Computed values

HSE06 predicts that Al substituting for Ga (13-fold site) in BaPtPd2Ga4 (R-3m) (1 in 16) has a density of states within about 0.4 eV of the Fermi level of 0.303 states/eV per atom.